With r²SCAN+rVV10, we obtain for ZrCuGa (Pnma) an electronic density of states near the Fermi level (within about 0.4 eV) of 0.646 states/eV per atom. With HSE12s, we obtain for Ba4SrSn3O12 (Im-3m) an electronic density of states near the Fermi level (within about 0.4 eV) of 0.728 states/eV per atom.